Computed values

compound	system	functional	remark	result
unsupported (111) nanosheet comprising 5 cationic layers of c-HfO2 (Fm-3m)	with 2 × (O replaced by 2 F) on each face per 44 Å² cell	LDA on r2SCAN+rVV10 geometries	not checked against measurements; the film left that phase as it relaxed, and what it became depends on the search; the bare film was held to its symmetry	oxygen-to-fluorine substitution energy of the bare film per O replaced by 2 F (reactant HF, byproduct H2O, negative if favorable) -2.281 eV
vacuum-separated ZrO2 (101) slab containing 8 cation planes and constructed from the non-centrosymmetric orthorhombic structure (space group Pca2_1)	polar axis c, with 3 HF taken up on each face per 37 Å² cell	r2SCAN on r2SCAN+rVV10 geometries	not checked against measurements; includes the effect of the field from its faces' net charge; the bare film is only metastable; it may have no barrier to the lower form; only metastable	reaction energy per HF taken up by the bare film (negative if exothermic) -2.020 eV
vacuum-separated Hf0.5Zr0.5O2 (001) slab containing 3 cation planes and constructed from the non-centrosymmetric orthorhombic structure (space group Pca2_1)	polar axis c, Hf and Zr in alternate planes, 1×2 cell, with 1 × (O²⁻ added on the positive face and O²⁻ taken off on the negative face) per 53 Å² cell	r2SCAN+rVV10	not checked against measurements; the bare film is only metastable; it may have no barrier to the lower form; only metastable	energy change relative to the bare film per pair of surface charges added (negative = favorable) -1.963 eV; change in ionization potential relative to the bare film (from the bulk VBM, averaged over both surfaces) 0.62 eV
a free-standing (001) film of 6 cation layers cut from θ (C2/m) Al2O3	indexed on a 11.8 × 2.9 × 5.6 Å cell, 2×1 cell, with 1 H2O taken up on each face per 34 Å² cell	r2SCAN+rVV10	this method missed its lab check	reaction energy per H2O taken up by the bare film (negative if exothermic) -2.872 eV